## the reaction 3 Rh(CH2CHCH2)3(g) + 4 SiH4(g) → Rh3Si4(s) + 9 CH3CHCH2(g) + 7/2 H2(g)
ωB97M-V with measured sublimation enthalpies and rev-vdW-DF2's formation energy of the solid results
remark: this method missed its lab check
ΔH_rxn(298 K): -13.12 eV

## the reaction 2 TaBr5(g) + 11 Al(CH3)3(g) → Ta2Al(s) + 10 Al(CH3)2Br(g) + 13 CH3(g)
CCSD(T) with measured sublimation enthalpies and rev-vdW-DF2's formation energy of the solid results
ΔH_rxn(298 K): 16.04 eV

## reaction MoO2Cl2(g) + CH3OH(g) → Mo(s) + CO2(g) + 2 HCl(g) + H2O(g)
CCSD(T) with measured sublimation enthalpies results
ΔH_rxn(298 K): -0.11 eV

## reaction MoCl5(g) + 13/2 Si2Cl6(g) → MoSi2(s) + 11 SiCl4(g)
CCSD(T) with measured sublimation enthalpies and rev-vdW-DF2's formation energy of the solid results
ΔH_rxn(298 K): -7.59 eV

## reaction Ru(dmbd)(CO)3(g) + 3 CH3OH(g) → Ru(s) + dmbd(g) + 3/2 CO2(g) + 3 HCHO(g) + 3/2 CH4(g), dmbd: 2,3-dimethylbutadiene
ωB97M-V with measured sublimation enthalpies results
remark: this method missed its lab check
ΔH_rxn(298 K): 0.44 eV

## reaction Ir(acac)(CO)2(g) + 3 HCOOH(g) → Ir(s) + 10 CO(g) + 13/2 H2(g), acac: acetylacetonate
CCSD(T) with measured sublimation enthalpies results
ΔH_rxn(298 K): 7.14 eV

## the reaction 4/3 Al(C2H5)3(g) + NiCp(NO)(g) → NiAl(s) + 1/3 AlCp(g) + 2/3 CpH(g) + 4 C2H4(g) + 5/3 H2(g) + NO(g)
ωB97M(2) with measured sublimation enthalpies and rev-vdW-DF2's formation energy of the solid results
remark: the same calculation in ωB97M-V missed its lab check
ΔH_rxn(298 K): 3.50 eV

## reaction of Co(CO)4(g) with Si2H6(g) to give CoSi2(s), 4 CO(g) and 3 H2(g)
ωB97M(2) with measured sublimation enthalpies and rev-vdW-DF2's formation energy of the solid results
remark: the same calculation in ωB97M-V missed its lab check
ΔH_rxn(298 K): 0.97 eV

## conversion of 4 IrF6 and 11 SiH3CH3 gas molecules into one formula unit of solid Ir4Si5 plus 6 SiF4, 11 H2 and 11 CH4 in the gas phase
ωB97M-V with measured sublimation enthalpies and rev-vdW-DF2's formation energy of the solid results
remark: this method missed its lab check
ΔH_rxn(298 K): -70.69 eV

## reaction Ni(iPr-dad)2(g) + 6 SiH2Cl2(g) → NiSi2(s) + iPr-dad(g) + 4 SiHCl3(g) + CH3CHCH2(g) + CH2CCH2(g) + 2 HCN(g) + 6 H2(g), iPr-dad: 1,4-diisopropyl-1,4-diazabutadiene
ωB97M(2) with measured sublimation enthalpies and rev-vdW-DF2's formation energy of the solid results
remark: the same calculation in ωB97M-V missed its lab check
ΔH_rxn(298 K): 3.78 eV

## reaction Ti(N(CH3)2)3Cp(g) + 3 AlH3(N(CH3)3)(g) → Al3Ti(s) + 3 N(CH3)3(g) + 3 CH3NCH2(g) + 3/2 C2H4(g) + 3/2 H2(g) + 2 CH4(g)
CCSD(T) with measured sublimation enthalpies and rev-vdW-DF2's formation energy of the solid results
ΔH_rxn(298 K): 2.13 eV

## reaction Rh(CH2CHCH2)(CO)2(g) + AlI3(g) + 1/2 H2(g) → RhAl(s) + CH3CHCH2(g) + 2 CO(g) + 3/2 I2(g)
ωB97M(2) with measured sublimation enthalpies and rev-vdW-DF2's formation energy of the solid results
remark: the same calculation in ωB97M-V missed its lab check
ΔH_rxn(298 K): 1.21 eV